Calculated properties

Crystal, Symmetry, Theory, Remark, Result
Zr3Ru2Cu, "Cmmm, #65", DFT (PBEsol), -, volume 16.8 Å³ per atom
VPtSe4, C2/m, r2SCAN+rVV10, -, average DOS within approximately ±0.2 eV of the Fermi level 0.425 states/eV per atom; spin polarisation near the Fermi level 58.53 %; largest on-site spin moment 1.545 μ_B
Hg2SiSe4, "I-42m, #121", DFT (PBEsol), without LO-TO splitting, maximum zone-center phonon frequency (no LO-TO splitting) 413 cm⁻¹
Mn2Co21B6, "Fm-3m, #225", DFT-LDA, -, total magnetic moment per atom 0.70 μB per atom